First-principles data

C-type Y2O3, Zr-O pair (Zr_Y–O_i), charge 0, spin 1/2, on the Y site with 6 O at a mean 2.28 Å, about C1 symmetry, nucleus: Y with 6 O at 2.25 to 2.30 Å, 4.15 Å from the atom with the most spin / r2SCAN on HSE06 geometries (remark: this charge is never the stable one; the isotropic part lacks core polarization) / ⁸⁹Y Fermi contact coupling a_iso: -4.00 MHz / axial component b of the ⁸⁹Y hyperfine tensor (where A∥ = a + 2b): -1.66 MHz